When the band of the bend of OH bonded to two Hf (the higher in wavenumber of 2 such; 2 modes per cell) at the reacting site before the step O-H* + Si(nPr)Cl3 → O-Si(nPr)Cl2* + HCl on hydroxylated monoclinic HfO2(-111), with 2.3 terminal OH and 2.3 bridging OH per nm² (1.3 nm² cell) is calculated with GGA-PBEsol (remark: not checked against measurements; rough, from few k-points), the infrared intensity (per cell, summed over both in-plane directions) is 220 km/mol.
We ran r2SCAN+rVV10 on a 5-atom Fe cluster on α-cristobalite SiO2(101) with 2.4 OSiMe3 and 2.4 OH per nm² (remark: this method missed its lab check; reactions weren't searched for, so a lower one may exist) and found that its energy of a form that breaks surface bonds, relative to the lowest intact form is -0.94 eV.